DFT (PBEsol) run on MgRu3Ta8 [P4/mmm] finished: electronic density of states near the Fermi level (within about 0.4 eV) = 0.825 states/eV per atom
DFT (r2SCAN) run on G-phase Al12Mn, at 5 gigapascals finished: electronic density of states near the Fermi level (within about 0.4 eV) = 0.247 states/eV per atom
r2SCAN+D3(BJ) run on BaCuO6Te [P312] finished: electronic density of states near the Fermi level (within about 0.4 eV) = 0.462 states/eV per atom
DFT (r2SCAN) run on Al2IrRh3W2 [Cmmm] finished: electronic density of states near the Fermi level (within about 0.4 eV) = 0.319 states/eV per atom, E − E(I4mm ordering) = -0.046 meV/atom
DFT (r2SCAN) run on Co3Pu [R-3m], +1% (0001) biaxial strain finished: electronic density of states near the Fermi level (within about 0.4 eV) = 1.656 states/eV per atom, spin polarization near the Fermi level = -6.26 %, largest local magnetic moment (spin contribution) = 4.395 μB
DFT (PBEsol) run on LaSbS [Pmmn], on the lattice of LaAsS (remark: doubtful) finished: electronic density of states near the Fermi level (within about 0.4 eV) = 0.102 states/eV per atom
vdW-DF2 run on Pt3ZnPbSb [P1] finished: electronic density of states near the Fermi level (within about 0.4 eV) = 0.373 states/eV per atom
DFT (r2SCAN) run on NiPtAuZn [P4/mmm], spins ferromagnetic finished: electronic density of states near the Fermi level (within about 0.4 eV) = 0.679 states/eV per atom, spin polarization near the Fermi level = -49.37 %, largest local magnetic moment (spin contribution) = 0.584 μB